* diamond (C), S–S defect pair (S(C)–S(C)), charge state -2, Cs symmetry: RPBE at r²SCAN's lattice mean distance from S to 2 C neighbours (for the defect's S, 96-site cell, one k-point) 1.671 Å